- α-cristobalite SiO2(101) at a hydroxyl coverage of 4.9 nm⁻² (one OH per silanol Si), reaction O-H* + SiHMe3 → O-SiMe3* + H2 (first ligand exchange), 1.63 nm² supercell: r²SCAN+rVV10 H-H distance at the transition state (a bond that the reaction forms) 0.88 Å, Si-O distance at the transition state (a bond that the reaction forms) 2.19 Å, O-H distance at the transition state (a bond that the reaction breaks) 1.41 Å, Si-H distance at the transition state (a bond that the reaction breaks) 1.74 Å, lower bound on the transition state's imaginary frequency 780 cm-1